First-principles data

Within r2SCAN+U, the (001) surface of SrCo(AsO4)(OH) (space group P212121) (ending in CoH over 3 O) is found to have a Δz of surface H (positive away from the slab center) of 1.38 Å and a Δz of surface Co (positive away from the slab center) of -0.45 Å. The complex formed by substitutional Si on the Zr site and substitutional Ga on the Zr site in baddeleyite (zirconium dioxide) was studied in HSE06 hybrid DFT (remark: some electrons of Ga_Zr–Si_Zr(-3) may be the host's own; the host may rearrange around Ga_Zr–Si_Zr(-3); some electrons of Si_Zr(-2) may be the host's own), where its E_bind (energy released on pairing) for Ga_Zr′ + Si_Zr′′ -> (Ga_Zr–Si_Zr)′′′ equals 0.04 eV. Within r2SCAN meta-GGA, alpha-dysprosium(10-11) (Dy termination above Dy) is found to have a vacuum work function of 3.1 eV. Experimentally, Dy (P63/mmc) has a work function of 3.25 eV (polycrystal). Within r2SCAN with HSE06 band edges, Ga on Ge's site in Al2GeO4F2 (space group Pnma) (remark: further charges may be stable) is found to have a trap level Et − Ev (0/-) of 2.31 eV and a trap depth Ec − Et (0/-) of 4.15 eV. Within r2SCAN meta-GGA, LaCo6Si4(20-21) (space group P-6m2) (Si termination above Co2Si2 and, on the other side, CoSi termination above Co) is found to have an average surface formation energy of 1.87 J/m^2 and a tensile surface stress averaged over both faces and all in-plane directions of 1.5 N/m. Co2AuGe4(10-14) (space group R-3m) (Ge termination above CoGe) was studied in r2SCAN meta-GGA, where its vacuum work function equals 4.7 eV. The (001) surface of Sc5As4Se (space group Immm) (ending in half a plane of ScSe over As) was studied in r2SCAN meta-GGA, where its Δz of surface Sc (positive away from the slab center) equals -0.35 Å and its Δz of surface Se (positive away from the slab center) equals 0.04 Å. Within r2SCAN meta-GGA, MgNi3C(111) (space group Pm-3m) (C termination above MgNi3 and, on the other side, MgNi3 termination above C) is found to have an average surface formation energy of 1.83 J/m^2 and a tensile surface stress averaged over both faces and all in-plane directions of 1.5 N/m.